Calculated properties

| Crystal | System | Method | Remark | Net Rh growth per cycle (200 °C) [atoms/nm²] |
|---|---|---|---|---|
| Rh thermal ALD on Rh(111) with RhF$_{6}$ as the precursor and HCOOH as the co-reactant | doses: 10 Pa for 2 s then 100 Pa for 10 s, with 5 s purges | a mean-field microkinetic model on r²SCAN+rVV10//rev-vdW-DF2 (worse than guessing on published processes) | this model missed its lab check; saturation is unsure, as dense layers rebuild the surface; the slab's lower magnetic state isn't used; self-limited growth; the outcome rests on a by-product's vapour pressure, which is very unsure | 0.50 |